Task: estimate the PBEsol+DMFT result for Ni8CuRhAl10 (I4/mmm).
Answer: maximum long-time d-shell magnetic moment in the paramagnetic phase 0.051 μ_B, instantaneous d-shell moment (maximum over sites) 1.076 μ_B and ratio of the quasiparticle effective mass to the band mass 1.136

Q: What does PBEsol+DMFT give for Mn₄ZnGaN₂ (P6̄m2, no. 187)?
A: The maximum long-time d-shell magnetic moment in the paramagnetic phase is 2.770 μ_B and the instantaneous d-shell moment (maximum over sites) is 3.176 μ_B.

Task: estimate the PBEsol+DMFT result for FeCu₇ (Fm3̄m, no. 225) (remark: not the ground state).
Answer: maximum long-time d-shell magnetic moment in the paramagnetic phase 2.388 μ_B and instantaneous d-shell moment (maximum over sites) 2.588 μ_B

Q: What does PBEsol+DMFT give for ScCoAlGa (Cmc21)?
A: The maximum long-time d-shell magnetic moment in the paramagnetic phase is 0.136 μ_B, the instantaneous d-shell moment (maximum over sites) is 1.367 μ_B and the ratio of the quasiparticle effective mass to the band mass is 1.159.